HfSiC₂ (P6₃mc) by WC -> CBM effective mass 0.31 m0
MgSnCl₆ (R-3) by PBEsol+U -> CBM effective mass 0.64 m0
Sc₄GaAs₅ (Imm2) by optB88-vdW (remark: doubtful) -> CBM effective mass 1.78 m0
K₄AuI₂Cl (P2/m) by mTASK (remark: doubtful) -> CBM effective mass 0.89 m0
Sc₂BiSbO₈ (Immm) by DFT-r2SCAN -> CBM effective mass 0.32 m0
Ba2Nb2O7 (C2/m) by DFT-r2SCAN -> CBM effective mass 0.58 m0
CaMgTl₂Br₆ (R-3) by N12 -> CBM effective mass 0.56 m0
zinc tantalate (Imm2) by GAM -> CBM effective mass 0.79 m0